rhombohedral IGZO (ZnInGaO₄) (R3m), S substitutional on O (SO), ordered configuration, O site (1 Ga, 3 Zn neighbors), charge state q = 0, n_def = 1 × 10²⁰ cm⁻³ by r2SCAN + T-matrix and Boltzmann transport (remark: this method missed its lab check; the real, disordered material conducts heat much less well) => avg. phonon-defect relaxation rate 1/τ_def (f = 0.5 THz) 0.0040 ns⁻¹, avg. phonon-defect relaxation rate 1/τ_def (f = 1.5 THz) 0.93 ns⁻¹
pristine MgO(100), one impact of a neutral 25 eV Ar atom, incident along the normal, aimed at a point 0.1 Å from the highest Mg atom, on a line that passes 0.10 Å from Mg at the top and 0.09 Å from O 2.1 Å below the top, slab at 0 K, depths below the host's highest atom, negative above it by r2SCAN molecular dynamics (remark: one trajectory, not a mean) => projectile nearest-neighbour distance after 1.2 fs 4.06 Å, projectile nearest-neighbour distance after 7.1 fs 3.41 Å, projectile nearest-neighbour distance after 13 fs 2.76 Å, projectile nearest-neighbour distance after 18.9 fs 2.11 Å, projectile nearest-neighbour distance after 25.3 fs 1.56 Å, projectile nearest-neighbour distance after 26.8 fs 1.51 Å
Ru2Al3 (I4/mmm), Os2Al3-type structure, in tension along [110], other stresses relaxed by r²SCAN (remark: not checked against measurements; approximate; only a few wavevectors were tested) => σ_true at first loss of stability (by phonon softening) 23.9 GPa, relative elongation ΔL/L_0 at the first loss of stability 9.8 %
gaseous CaBr2, name: calcium dibromide by binary-encounter-Bethe (BEB) theory on G0W0 levels//ωB97X-D3(BJ) (remark: not checked against measurements) => Maxwellian electron-impact ionization rate coefficient at T_e = 2 eV 6.4e-16 m³/s, Maxwellian electron-impact ionization rate coefficient at T_e = 3 eV 4.8e-15 m³/s, Maxwellian electron-impact ionization rate coefficient at T_e = 5 eV 2.7e-14 m³/s, Maxwellian electron-impact ionization rate coefficient at T_e = 10 eV 1.2e-13 m³/s
aqueous reaction SiF₃-NHSiF₃ + HF₂⁻ (Si–N scission, SiN_x cluster model), microsolvated by 3 extra waters, 1 mol/L etchant, associative route, not the most favorable path found by r2SCAN-D4/SMD//B3LYP-D4 (remark: this method missed its lab check; ωB97M-V's Si-N barriers are far below those from measured etch rates) => largest free energy barrier at 25 °C measured from the reactants or any preceding minimum 36.0 kJ mol⁻¹
Nb (Im-3m), Ta on Nb's site by PBEsol (remark: this method makes the host too soft in shear; a doubtful electronic state; this method missed its lab check) => slope of the defect formation energy versus biaxial strain in the (110) plane (tensile positive) -1 meV/%, strain derivative of the defect formation energy under uniaxial tension along [100] -1 meV/%
reaction Rh(cod)(Cp)* → Rh(cod)* + (Cp)* on Rh(211) precovered with 11.2 H per nm², 1.78 nm² cell, cod: 1,5-cyclooctadiene by harmonic transition-state theory on rev-vdW-DF2 (remark: this method missed its lab check on clean surfaces' barriers; an adsorbate's ring lies on the surface, and has nearly left its metal; the barrier may be too high, as the path starts above the reactants' lowest state; may be too fast, as any rise to the separated fragments isn't counted) => log10(k_f/s⁻¹) at 200 °C 4.1, log10(k_f/s⁻¹) at 300 °C 5.5, log10(k_f/s⁻¹) at 400 °C 6.5
amorphous indium gallium zinc oxide with an atomic ratio of In:Ga:Zn = 5:1:3, O atom (bonded to 2 In, 1 Ga and 1 Zn at 2.01 to 2.15 Å), non-defective cell, melt-quench realization 6 by LAK on r2SCAN geometries (remark: such values missed their lab check; a learned potential made the glass) => C_Q(¹⁷O) 1.95 MHz
CH₂C on Al/Rh-terminated RhAl(110) with 4.9 preadsorbed AlCl per nm², A = 1.01 nm² by rev-vdW-DF2 (remark: this method missed its lab check on clean surfaces) => E_f (vs. CH₄(g), H₂(g)) 2.84 eV, E_ads − E_ads(clean surface), positive if weaker 0.20 eV
Hf₀.₅Zr₀.₅O₂:Sr (Pca2₁, 6.25% cation-site substitution, 3.12% of O sites vacant for charge balance), (111) layer under equibiaxial strain of -2%, one Hf₁₅Zr₁₅Sr₂O₆₂ special quasi-random cell, domain-wall-free switching through Pbcm with oxygen displaced across the cation layers by r2SCAN+rVV10 => average anion displacement during polarization switching, measured against the cations 0.662 Å, path-averaged effective charge of an anion -2.01 e
fluorinated m-ZrO₂(-111), F areal density 18.0 × 10¹⁴ cm⁻², reaction Zr(NMe2)3* + F* + Ga(NMe2)3(g) → Zr(NMe2)4* + GaF(NMe2)2(g) at a top Zr atom (originally bonded to 6 F; already out on the surface, 6.4 Å from its lattice site), reconstructed surface, 1.33 nm² cell by r2SCAN+rVV10 (remark: not checked against measurements; includes a rearrangement of the surface; the surface has many rebuilt forms, and lower ones may exist; the surface is metastable, as it has a lower form) => reaction energy of ligand uptake 0.03 eV
alpha-aluminum(III) oxide, Pt substitutional on Al (PtAl), minimum-energy configuration at every charge state by DD-r2SCAN (remark: not checked against measurements) => (0/-) CTL above the VBM 5.70 eV, d(E_T − E_V)/dp, 0/-1 level 22 meV/GPa, pressure dependence of the (0/-1) level depth below E_C, d(E_C − E_T)/dP 28 meV/GPa
CuBiP₂Se₆ (monolayer, CuInP₂S₆-type), without the polar distortion, at its own equilibrium lattice by r2SCAN+rVV10 (remark: not checked against measurements) => E − E_polar 106.51 meV per 10-atom cell
a-SiO₂ (free OH termination) + 2.8 HCl(ads)/nm² in a rearranged geometry, cell area 1.45 nm² by RPBE//r2SCAN+rVV10 (remark: a rebuilt layer, which a real surface needn't reach; one patch of a glass that a learned potential made) => vacuum level shift relative to the unmodified surface, referenced to the electrostatic potential deep in the slab 0.33 eV
amorphous Ga-Zn oxide (Ga:Zn = 2:1), O atom (bonded to 2 Ga and 1 Zn at 1.84 to 1.93 Å), defect-free, quenched sample 4 by LAK on r2SCAN geometries (remark: such values missed their lab check; a learned potential made the glass) => C_Q(¹⁷O) 5.19 MHz
second TS in aqueous-phase acid hydrolysis of the Si-N linkage of the Si(OH)₃-NHSiH₃ silicon nitride cluster by H₃O⁺, 1 further explicit water, etchant at 1 mol/L, associative path; at this point: Si-N breaks and H transfer by ωB97M-V/SMD//B3LYP-D4 => bond order (Wiberg) of the Si–N linkage to the departing fragment 0.14, IAO charge on the central Si atom 1.94 e, IAO charge on the leaving N -1.00 e
amorphous LaAlO₃ network, one He atom, at one cell's bottleneck, in a ring of 1 Al, 3 La and 4 O atoms, centred 1.21 Å from the nearest atom of the undisturbed glass, closest contact He to O 2.15 Å by r2SCAN on r2SCAN+rVV10 geometries (remark: not checked against measurements; a learned potential made the glass; bonds of the glass change; the top is approximate, as no saddle converged) => permeation activation energy E_P (maximum along the most favorable pathway through the glass, measured from the free gas) 1.30 eV, migration energy E_m (deepest site to the peak of the lowest-barrier path across the glass) 1.07 eV
reaction Ru(Me-amd)2(CO)2(g) + 17/3 O3(g) → Ru(s) + 6 CO2(g) + 4 HCN(g) + 7 H2O(g), Me-amd: N,N'-dimethylacetamidinate by r2SCAN+rVV10//rev-vdW-DF2 (remark: this method missed its lab check, putting depositions too far uphill) => ΔE_elec of reaction -39.09 eV, Gibbs free energy change at 200 °C for gaseous reactants and products each at 1 bar -46.35 eV, Gibbs free energy change at 300 °C for gaseous reactants and products each at 1 bar -47.81 eV, Gibbs free energy change at 400 °C for gaseous reactants and products each at 1 bar -49.26 eV
ZrCp(NMe2)3 adsorbed on bare CoSi2(111), ending in a Si-Co-Si trilayer, adsorbed as the whole molecule, 0.91 per square nanometre by r2SCAN+rVV10 (remark: partly dissociated, with a bond stretched by over 18%) => minimum Zr-Co distance between adsorbate Zr and surface Co 3.22 Å, largest adsorption-induced change in Zr-C bond length 1.736 Å, largest adsorption-induced change in Zr-N bond length 0.255 Å, largest C-C bond length change, adsorbed minus free molecule -0.039 Å
nitrogen vacancy near the Al₂O₃/Al₀.₂₅Ga₀.₇₅N(0001) interface, interface 2: N-polar Al₀.₂₅Ga₀.₇₅N(000-1) against Al₂O₃, site 6.1 Å into Al₀.₂₅Ga₀.₇₅N with 4 Ga neighbours by HISS (remark: one site in one model; the same calculation in HSE06 missed its lab check) => energy of the +1/-1 transition level relative to the valence-band edge of Al₀.₂₅Ga₀.₇₅N 3.97 eV
amorphous oxide of Ga and Zn in the atomic ratio 1:5, O atom (bonded to 1 Ga and 3 Zn; 2.87 Å from the defect) at an O vacancy (charge 0; the missing O was bonded to 1 Ga and 3 Zn; nearest metals Ga at 1.4 Å, Zn at 1.7 Å, Zn at 2.0 Å, Zn at 2.3 Å and Zn at 3.4 Å) by r²SCAN (remark: not checked against measurements; a learned potential made the glass; with the core hole its sign may differ) => O 1s binding energy shift in the initial-state approximation, relative to the O mean in the pristine film -0.49 eV, initial-state ΔBE(O 1s) vs. the same atom without the defect -0.20 eV
Al replacing Ga, plus added H, near the interface of an amorphous Al₂O₃ layer on amorphous InGaZnO₄, z = 2.6 Å into amorphous InGaZnO₄, with z = 0 at interface 2 by r²SCAN (remark: one site in one model; this method missed its lab check) => r(O-H) at charge +1 0.969 Å, harmonic O-H bond-stretching frequency, q = +1 3688 cm⁻¹, fundamental O-H stretch frequency (anharmonic), charge state +1 3504 cm⁻¹, harmonic O-D bond-stretching wavenumber, charge state q = +1 2685 cm⁻¹, O-D stretch frequency including anharmonicity, defect charge +1 2587 cm⁻¹
H-saturated diamond(111) with a single H bonded to each surface C atom, ordered monolayer of the alkene C6H12 (C-H* + R-CH=CH2 → C-CH2CH2R*, R = butyl), packing density 3.65 molecules/nm², 1 per supercell by rev-vdW-DF2 (remark: this kind of calculation missed its lab check) => monolayer thickness d between the uppermost atoms of the uncoated substrate and of the molecules, neglecting H 6.1 Å
amorphous oxide of Ga and Zn in the atomic ratio 5:1, Ga atom (bonded to 4 O; 3.01 Å from the defect) at an O vacancy holding one H (charge +1; as H on metal; the missing O was bonded to 3 Ga; nearest metals Ga at 1.6 Å, Ga at 1.9 Å, Ga at 3.0 Å, Ga at 3.2 Å and Ga at 3.6 Å) by r²SCAN (remark: such values missed their lab check; a learned potential made the glass; includes a lasting rearrangement of the glass) => ⁷¹Ga quadrupolar coupling constant C_Q 14.9 MHz, EFG asymmetry parameter η 0.18